BaNi2Ge in P63/mmc, (10-10) surface, 7.1 Å film; HSE06 hybrid DFT; electron work function: 2.70 eV
tantalum vanadium nitride Ta$_3$VN$_4$ in #187, (11$\bar{2}$0)-oriented surface, 5.8 Å thick film; DFT (PBEsol) (remark: doubtful); electron work function: 4.33 eV